compound; symmetry; functional; absorption of a small sphere in water (400 to 700 nm) [μm²/μm³]; absorption of a small sphere in water (700 to 1350 nm) [μm²/μm³]
Au1 Pt1 Zn6; R-3m, rhombohedral; r²SCAN; 15; 3.6
B1 Zr2; R3m, rhombohedral; r²SCAN; 16; 4.7
Cu1 Ge4 Hf2; Cmcm, orthorhombic; r²SCAN; 12; 4.0
Mg1 Rh4 Sb3 Sr2; P-4m2, tetragonal; r²SCAN; 25; 6.6
Al1 As1 Zr4; P4/mcc, tetragonal; r²SCAN; 16; 4.8
N4 O1 Ti5; Immm, orthorhombic; r²SCAN; 53; 1.8
SrCuGa4; Cmcm; r²SCAN; 12; 2.8
Mg3Ag5Sn; P63/mcm; r²SCAN; 11; 2.7
Hf4 S8 Sn1; R-3m, rhombohedral; r²SCAN; 4.4; 14
Bi1 Ca2 Pt4 Sn3; P-4m2, tetragonal; r²SCAN; 28; 5.0
Cr1 P1 Pd1; P-62m, hexagonal; r²SCAN; 14; 4.2
CrNi5As; P4/mmm; r²SCAN; 13; 3.3
Ca1 Sb1 Sn1; P4/nmm, tetragonal; r2SCAN+rVV10; 19; 6.8
Ag4 Al1 Zn1; Cmmm, orthorhombic; r²SCAN; 24; 1.3
Ag2 Bi2 In1; P2_1/m, monoclinic; r2SCAN+rVV10; 10; 2.4
Al3 Ba1 Ir2; Cmcm, orthorhombic; r²SCAN; 21; 7.2
Cu3 Ga8 Ni2; Cmmm, orthorhombic; r²SCAN; 13; 5.0
Ag1 Ga1 Sc1; Imm2, orthorhombic; r²SCAN; 19; 4.6
Ca1 Ni2 P2 Y1; P-3m1, trigonal; r²SCAN; 27; 8.2
Ir1 Mo3 V4; P4/mmm, tetragonal; r²SCAN; 9.1; 3.5
As2 Ca1 Pt2; P4/nmm, tetragonal; r²SCAN; 24; 5.6
SrMgAuGa2; Imm2; r²SCAN; 15; 6.6
Cu4 Ni1 Y5; P4/mmm, tetragonal; r²SCAN; 29; 7.0
As1 Co2 Te1; P-6m2, hexagonal; r²SCAN; 22; 5.5
In3 La3 Ni2; P-62m, hexagonal; r²SCAN; 17; 4.8
Ga1 Ni3 Sc4; R-3m, rhombohedral; r²SCAN; 17; 12
Co4 Fe3; R-3m, rhombohedral; r²SCAN; 14; 6.4
Hf1 Ni6 Si4; P-6m2, hexagonal; r²SCAN; 14; 5.7
Ga1 In4 Mg4; I4/mmm, tetragonal; r²SCAN; 4.2; 1.6
Cu1 S4 Y6; Cmcm, orthorhombic; r²SCAN; 34; 7.1
In2 La1 Sc2; P4/mbm, tetragonal; r²SCAN; 17; 5.8
MgIrPdZn; F-43m; r²SCAN; 20; 5.1